First-principles data

Al3Ta3N8 (space group Pm, #6) by r2SCAN → average volume per atom 13.3 Å^3/atom